Computed values

According to PET-OMAD-S+D3(BJ) (machine-learned potential), AsBaCu [P213, cubic] has a volume of 23.2 Å³ per atom. At the SevenNet-0 (machine-learned potential) level, Ga2IrV5 [I4/mmm, tetragonal] (remark: doubtful: it relaxed to a cell whose proportions differ from the given one's by over 8%) shows a formation energy of -0.34 eV per atom. At the r2SCAN+SOC level, the (010) surface of Al2MgPdPt2Zr3 [Amm2, orthorhombic] (slab thickness = 6.2 Å) shows a work function of 3.68 eV. At the GAM level, ordered BeGeP0.5Sb0.5As [C2, monoclinic] shows a hole mass (harmonic mean over directions) of 0.151 m_e, a shear modulus (Hill average) of 50.70 GPa, a Young's modulus (Hill average) of 119.1 GPa, a highest zone-centre vibration of the computed cell of 531.5 cm⁻¹, a Poisson's ratio (Hill average) of 0.174 and a longitudinal speed of sound in a polycrystal of 5.333 km/s.